| crystal | symmetry | system | functional | average distance from C to its 6 nearest neighbors [angstrom] |
|---|---|---|---|---|
| Zr2CN | Pmmn | 2 + 2 superlattice | DFT (r2SCAN) | 2.316 |